Li2CuGeO4 in I-42m by r²SCAN (remark: the magnetic order is undecided) -> maximum local magnetic moment 0.67 μB, magnetization 0.14 T, energy change from FM to the most stable non-FM ordering 0.0 meV per magnetic atom